Simulation summary

According to GW (G0W0 from r2SCAN), CdZnTeS (R3m, rhombohedral) (start: r²SCAN) has a calculated VBM–CBM gap of 1.84 eV. At the r2SCAN level, ScZr₄N₄ (I4/m, tetragonal) shows a lowest principal value of ρe-ph at 300 K from r2SCAN with any correction for spin-orbit interaction of 26.44 μΩ-cm. At the r2SCAN level, Ba₂Mg₃H₁₀ (C2/m, monoclinic) shows a net magnetization of 0.00 Bohr magnetons per atom. At the r2SCAN with the gap of HSE06, with independent particles level, AgMg2InTe4 (I-42m) (gap: HSE06) shows a thickness for OD 3 at 193 nm of 47 nm, a 193 nm refractive index (RI) of the film of 1.91 and a k (film, λ = 193 nm) of 2.26.